Calculated properties

LAK predicts that a freestanding sheet of ordered Mo0.5W0.5S2 (+4.5% uniaxial strain in its plane, at right angles to a shortest lattice vector, other dimensions held) has an electron affinity of 4.6 eV. DFT (PBEsol) predicts that a freestanding sheet of Sn3GeSSe7 (+1% biaxial strain in its plane) (remark: doubtful) has an electron affinity of 5.5 eV.